Compound	Symmetry	System	Theory	Remark	Result
trigonal magnesium zinc oxide MgZn₅O₆	P3̄m1, no. 164	-	DFT (r2SCAN)	-	electron effective mass m* 0.25 mₑ
Ba2ZrTiO6	Fm-3m	-	AM05	doubtful: it includes the strain energy of another functional's geometry	formation energy per atom -3.3 eV per atom
β-InSe	-	uniaxial strain ε = +0.5% along [112̄0]	DFT (LDA)	-	lowest q = 0 optical phonon frequency ν_opt (minus sign if imaginary) 15.53 cm-1
rhombohedral Zr₂VFe₃ intermetallic	R3̄m, no. 166	at a pressure of 16 GPa	DFT-PBEsol	-	net magnetic moment μ 0.2 μB per atom
Ti2NbSi2	P4/mbm	-3% uniaxial strain along [110]	hybrid DFT (HSE06)	-	lowest q = 0 optical phonon frequency ν_opt (minus sign if imaginary) 122.9 cm-1
tetragonal ordered Zn₀.₄Cd₀.₆Te	I4̄m2, no. 119	-	DFT-PBEsol	-	lowest q = 0 optical phonon frequency ν_opt (minus sign if imaginary) 30.49 cm-1
K2H2Se	C2/c	on the lattice of K2H2Te	DFT (LDA)	-	calculated E_gap 3.0 eV
tetragonal Li₄Co intermetallic	I4/m, no. 87	-	BEEF-vdW	-	density of states N(E) averaged over approximately EF ± 0.2 eV 0.627 states/eV per atom; spin polarization around the Fermi energy -42.36 %; largest local spin magnetic moment μ_spin 1.541 μ_B
tetragonal AuAgBi₄ intermetallic	P4/mmm, no. 123	-	vdW-DF-cx	without LO-TO splitting	highest optical phonon frequency at Γ 113 cm-1
MoRh	P-6m2	-	DFT-PBEsol	without LO-TO splitting	highest optical phonon frequency at Γ 211 cm-1
rhombohedral Sb₂Se₂Te	R3m, no. 160	uniaxial strain ε = -3% along [0001]	r2SCANh	-	calculated E_gap 0.6 eV
rhombohedral calcium scandium zirconium oxide CaSc₂ZrO₆	R3, no. 146	under +2.4% shear between [112̄0] and [0001]	rigid-ion Morse (force field)	-	ΔE vs. the undeformed cell 2.022 meV/atom; shear stress component 2.138 GPa
Sr2SeTe	R3m	-	DFT (LDA)	doubtful: it includes the strain energy of another functional's geometry	total energy with respect to the R3̄m structure 70.16 meV/atom
monoclinic barium lanthanum niobium oxide Ba₂LaNbO₆	C2/m, no. 12	uniaxial strain ε = +1% along [100]	hybrid DFT (HSE06)	-	calculated minimum direct band gap 4.695 eV; ΔE vs. the undeformed cell 0.787 meV/atom; σ (uniaxial, tension positive) 1.563 GPa
monoclinic aluminum niobium oxide AlNbO₄	P2/c, no. 13	-	MS0	-	formation energy per atom -3.0 eV per atom
tetragonal InSr₂O₃F	P4/nmm, no. 129	-	r2SCAN+rVV10	doubtful: it includes the strain energy of another functional's geometry	formation energy per atom -2.9 eV per atom